Computed values

With r2SCAN, we obtain for double perovskite OsPr2LiO6 (absolute temperature 300 K) a lattice thermal conductivity within one 100 nm grain (a) of 2.7 W/(m K), a lattice thermal conductivity within one 100 nm grain (b) of 2.1 W/(m K) and a lattice thermal conductivity within one 100 nm grain (c) of 2.8 W/(m K).
With r2SCAN+rVV10, we obtain for BaZn2Sb2 (space group Pnma) (at 300 K) a lattice thermal conductivity within one 100 nm grain (a) of 0.78 W/(m K), a lattice thermal conductivity within one 100 nm grain (b) of 1.9 W/(m K) and a lattice thermal conductivity within one 100 nm grain (c) of 0.90 W/(m K).
Calculations on Mg2InSbN4 (space group Pmn21) (at 300 K) with r2SCAN yield a lattice thermal conductivity within one 100 nm grain (a) of 22 W/(m K), a lattice thermal conductivity within one 100 nm grain (b) of 8.8 W/(m K) and a lattice thermal conductivity within one 100 nm grain (c) of 14 W/(m K).
With r2SCAN, we obtain for rhombohedral NdOF (absolute temperature 600 K) a lattice thermal conductivity within one 100 nm grain (a) of 3.4 W/(m K), a lattice thermal conductivity within one 100 nm grain (b) of 3.4 W/(m K) and a lattice thermal conductivity within one 100 nm grain (c) of 2.2 W/(m K).